formula & symmetry & case & theory & remark & result \\
\hline
diamond cubic Si & Fd$\bar{3}$m & interstitial Ag, charge +1, defect conc. 1E20 cm-3, w/o free-carrier scattering & HSE06 (partly with r2SCAN force constants) + T-matrix and Boltzmann transport & the same calculation in r2SCAN missed its lab check on dopants that give free carriers & phonon thermal conductivity at 300 K including only the defect's force-constant perturbation and not its mass 126 W/mK \\
the reaction Co(acac)* → Co* + acac* on Co(0001) & - & acac: acetylacetonate & rev-vdW-DF2 & the saddle has no imaginary mode on a rigid slab & Co-O separation at the saddle point for the dissociating bond 2.71 Å; net charge on the adsorbate at the saddle point (Bader partitioning) -1.04 e; E$_{ZPE}$(TS) − E$_{ZPE}$(IS) 0.01 eV \\